First-principles data

* clean (0001) surface of cobalt, surface Co atom (bonded to 9 Co, and to Cl and Si of the adsorbate; 0.1 Å above the adsorbate-free surface's top heavy atom; one of 2 alike) beside the adsorbed product of the step SiCl4 → SiCl3* + Cl*, adsorbed at an areal density of 1.19/nm²: RPBE ΔSCF on r2SCAN+rVV10 geometries (remark: its lab check passed, but had no case like this; the product may have lower forms; about the mean of a spin-split line) E_B(Co 2p3/2) − E_B(substrate Co 2p3/2) -0.18 eV
* clean CoSi2(111) surface with Si–Co–Si trilayer termination, surface Co atom (bonded to H and 7 Si, and to C of the adsorbate; 0.4 Å below the adsorbate-free surface's top heavy atom) beside reacted InMe3 (split into CH3In (on Co and Si), CH3 (on Co and Si) and CH3 (on Si)), adsorbed at an areal density of 0.91/nm²: RPBE ΔSCF on r2SCAN+rVV10 geometries (remark: its lab check passed, but had no case like this; other products may be lower) E_B(Co 2p3/2) − E_B(substrate Co 2p3/2) -0.17 eV